First-principles data

## NaCsGeBr6 (F-43m)
DFT-PBEsol results
density ρ: 3.697 g/cm^3
nearest-neighbor distance averaged over all atoms: 2.686 Å
a: 10.84 Å
first-shell ⟨d⟩ at the Br site: 2.487 Å

## Zn₂SeTe (P3m1)
PBE+D3(BJ) results
B_0: 50 GPa

## BAlSb₂ (R3m), (0001) biaxial strain, ε = +0.5%
DFT-PBE results
calculated band-gap energy: 0.00 eV

## Cr₃Mn₃Bi₂ (P6̄m2)
LAK results
remark: doubtful
DOS within ~0.2 eV of E_F: 0.861 states/eV per atom
spin polarisation of the electronic states near the Fermi level: -26.34 %
largest atomic spin magnetic moment: 3.518 μB